Calculated properties

| Crystal | System | Method | Remark | Transition level above valence band of amorphous ZrO2 (0/-2) [eV] |
|---|---|---|---|---|
| interstitial oxygen near the interface between amorphous ZrO2 and the underlying amorphous Al2O3 | inside the amorphous Al2O3 film, 4.9 Å off interface 1, +2 state bonded to 2 aluminum and 1 oxygen, -2 state bonded to 4 aluminum | TASK | one site in one model; includes a wider rearrangement of the stack; the same calculation in HSE06 missed its lab check | 1.18 |